{"compound": "CaLa3Te4", "space_group": "Cmmm", "system": "neutral V_Te (next to 1 Ca and 5 La), periodic cell with 32 atoms", "method": "DFT-HSE06", "density of states within about 0.4 eV of the Fermi energy [states/eV per atom]": 0.474}
{"compound": "LaPbO", "space_group": "P4/nmm", "method": "r2SCAN+rVV10", "remark": "doubtful", "density of states within about 0.4 eV of the Fermi energy [states/eV per atom]": 0.239}
{"compound": "BaPt2Ga2", "space_group": "P4/nmm", "system": "neutral V_Ga (5-fold site), periodic cell with 30 atoms", "method": "DFT-r2SCAN", "density of states within about 0.4 eV of the Fermi energy [states/eV per atom]": 0.485}
{"compound": "hexagonal zirconium monoxide", "space_group": "P-62m", "method": "DFT (LDA)", "density of states within about 0.4 eV of the Fermi energy [states/eV per atom]": 0.114}
{"compound": "Ti12ZnGa3", "space_group": "P4/mmm", "method": "HSE12s", "density of states within about 0.4 eV of the Fermi energy [states/eV per atom]": 0.821}
{"compound": "HfNiSi2", "space_group": "P4/nmm", "method": "DFT-HSE06", "density of states within about 0.4 eV of the Fermi energy [states/eV per atom]": 0.437}
{"compound": "Sc2Hf2Ir3", "space_group": "R-3m", "system": "Pd_Ir (11-fold site), site fraction 1/21", "method": "optB88-vdW", "density of states within about 0.4 eV of the Fermi energy [states/eV per atom]": 0.429}
{"compound": "Mo3Al8", "space_group": "C2/m", "system": "Pb substituting for Al (site 4 of 4), 1 in 24", "method": "DFT-PBEsol", "density of states within about 0.4 eV of the Fermi energy [states/eV per atom]": 0.221}
{"compound": "ordered TiCl1.5I1.5", "space_group": "Amm2", "system": "neutral Cl_I (site 1 of 2), periodic cell with 32 atoms", "method": "BEEF-vdW", "density of states within about 0.4 eV of the Fermi energy [states/eV per atom]": 0.935, "spin polarization near EF [%]": 6.05, "total spin moment per cell [μB]": 0.373, "largest local magnetic moment (spin contribution) [μB]": 0.076}
{"compound": "Mn2Ga3", "space_group": "P4/m", "system": "Pb_Ga (next to 8 Ga and 4 Mn), site fraction 1/18", "method": "HSE12", "density of states within about 0.4 eV of the Fermi energy [states/eV per atom]": 0.314, "spin polarization near EF [%]": -23.47, "total spin moment per cell [μB]": 46.92, "largest local magnetic moment (spin contribution) [μB]": 4.224}
{"compound": "Hf2TaS4Te2", "space_group": "P3m1", "system": "Sb_Ta, site fraction 1/4", "method": "DFT-PBEsol", "density of states within about 0.4 eV of the Fermi energy [states/eV per atom]": 0.332}
{"compound": "AgCu2", "space_group": "Fd-3m", "method": "DFT (LDA)", "density of states within about 0.4 eV of the Fermi energy [states/eV per atom]": 0.312}
{"compound": "Ta2NbFe9", "space_group": "R-3m", "method": "BEEF-vdW", "density of states within about 0.4 eV of the Fermi energy [states/eV per atom]": 1.081, "spin polarization near EF [%]": -12.66, "largest local magnetic moment (spin contribution) [μB]": 2.059}
{"compound": "TiNiAg", "space_group": "I4mm", "method": "OFR2", "density of states within about 0.4 eV of the Fermi energy [states/eV per atom]": 0.469}
{"compound": "Li2NiCu9", "space_group": "P-3m1", "method": "r2SCAN+rVV10", "density of states within about 0.4 eV of the Fermi energy [states/eV per atom]": 0.347, "LiCu3–NiCu3 mixing energy (Pm-3m endmembers as reference) [meV/atom]": -11.36}
{"compound": "MgPrNi4", "space_group": "F-43m", "system": "neutral Ni-on-Mg antisite, 24-atom cell", "method": "PBEsol+SOC", "density of states within about 0.4 eV of the Fermi energy [states/eV per atom]": 1.857, "total spin moment per cell [μB]": 3.016, "largest local magnetic moment (spin contribution) [μB]": 1.525, "largest single-atom μ_orb (magnitude) [μB]": 1.406}
{"compound": "AgAu5Cu10", "space_group": "Immm", "method": "DFT-PBEsol", "density of states within about 0.4 eV of the Fermi energy [states/eV per atom]": 0.275, "Au3Cu5–Ag3Cu5 mixing energy (Cmmm endmembers as reference) [meV/atom]": -8.673}
{"compound": "Ag7In6", "space_group": "R-3m", "system": "neutral V_Ag (6-fold site), periodic cell with 26 atoms", "method": "DFT-PBEsol", "remark": "doubtful", "density of states within about 0.4 eV of the Fermi energy [states/eV per atom]": 0.358}
{"compound": "Ba2FeWO6 double perovskite", "space_group": "Fm-3m", "system": "Bi_Fe, site fraction 1/4", "method": "r2SCAN+rVV10", "remark": "doubtful: the run may have ended in a false, metastable or unconverged electronic or spin state", "density of states within about 0.4 eV of the Fermi energy [states/eV per atom]": 0.147, "spin polarization near EF [%]": -98.54}
{"compound": "ZrFeRhGa", "space_group": "F-43m", "system": "neutral Fe vacancy, 32-atom cell", "method": "DFT-PBEsol", "density of states within about 0.4 eV of the Fermi energy [states/eV per atom]": 0.468}
{"compound": "6R-TaS2", "space_group": "R3m", "method": "r2SCAN-L", "density of states within about 0.4 eV of the Fermi energy [states/eV per atom]": 0.535}
{"compound": "B2 ruthenium aluminide", "system": "W_Ru, site fraction 1/32", "method": "DFT-PBEsol", "density of states within about 0.4 eV of the Fermi energy [states/eV per atom]": 0.717}
{"compound": "ScAuGa", "space_group": "P6_3/mmc", "method": "BEEF-vdW", "density of states within about 0.4 eV of the Fermi energy [states/eV per atom]": 0.639}
{"compound": "SrCaGa4", "space_group": "F-43m", "system": "neutral Sr vacancy, 48-atom cell", "method": "mBEEF", "remark": "doubtful", "density of states within about 0.4 eV of the Fermi energy [states/eV per atom]": 0.533}
{"compound": "Rh4CuAl3", "space_group": "Pmmm", "system": "Pt_Rh (next to 8 Al and 6 Rh), site fraction 1/16", "method": "DFT-PBEsol", "density of states within about 0.4 eV of the Fermi energy [states/eV per atom]": 0.381}
{"compound": "HfTiV2Ge2", "space_group": "Cmcm", "method": "DFT (LDA)", "density of states within about 0.4 eV of the Fermi energy [states/eV per atom]": 0.656}
{"compound": "Pt5Sn2", "space_group": "P4/mmm", "method": "DFT-PBEsol", "density of states within about 0.4 eV of the Fermi energy [states/eV per atom]": 0.274}
{"compound": "Rh7In", "space_group": "Fm-3m", "system": "neutral V_In, periodic cell with 32 atoms", "method": "DFT-r2SCAN", "density of states within about 0.4 eV of the Fermi energy [states/eV per atom]": 1.117}
{"compound": "CaRuBi2O8", "space_group": "P2/m", "system": "neutral Ca_Bi, periodic cell with 24 atoms", "method": "DFT (LDA)", "density of states within about 0.4 eV of the Fermi energy [states/eV per atom]": 0.363}
{"compound": "VNi2Al", "space_group": "Fm-3m", "system": "Cu_Ni, site fraction 1/16", "method": "DFT (LDA)", "density of states within about 0.4 eV of the Fermi energy [states/eV per atom]": 1.046}
{"compound": "IrCuAl2", "space_group": "Cmme", "system": "neutral Al-on-Ir antisite, 32-atom cell", "method": "DFT-r2SCAN", "density of states within about 0.4 eV of the Fermi energy [states/eV per atom]": 0.228}
{"compound": "Mg8Bi", "space_group": "I4/mmm", "system": "neutral Bi vacancy, 72-atom cell", "method": "DFT-HSE06", "density of states within about 0.4 eV of the Fermi energy [states/eV per atom]": 0.360}